## rocksalt SnTe (Fm-3m, cubic)
PBEsol results
polycrystalline longitudinal sound velocity: 3.641 km/s
vt (polycrystal): 2.144 km/s
Debye temperature from elastic constants: 224.9 K
measured: longitudinal speed of sound = 3.23 km/s (298 K), transverse speed of sound = 1838 m/s, Debye temperature = 170.5 K (NaCl type, 4.5e+20 carriers per cm³, from elastic constants)

## Na2CuO2 (0 1 0) surface (Immm, orthorhombic), d_slab = 6.8 Å
PBE results
work function Φ: 3.13 eV

## Sc3In2N5 (C2/m, monoclinic), lead on the indium site, 1 out of 6
r2SCAN results
substitutional energy: 2.82 eV

## MnFeB2 (0 1 0) surface (Pmc21, orthorhombic), d_slab = 12.1 Å
PBEsol results
average distance from each atom to its closest neighbor: 1.936 Å
film thickness measured between the outermost atomic centers: 10.91 Å
shortest nearest-neighbor distance: 1.703 Å